Computed values

| compound | case | theory | remark | mixing enthalpy ΔH_mix with respect to MoS2 and MoSe2 in the same 2D structure [meV/atom] |
|---|---|---|---|---|
| Mo3SeS5 | sheet | PET-OMat-S (machine-learned potential) | doubtful: the cell and its end members may not have kept one structure | -0.064 |
| Mo3Se5S | sheet | PET-OMat-S (machine-learned potential) | doubtful: the cell and its end members may not have kept one structure | 0.465 |
| molybdenum sulfide selenide | 2D sheet | PBEsol | doubtful: it includes the strain energy of another functional's geometry | -1.712 |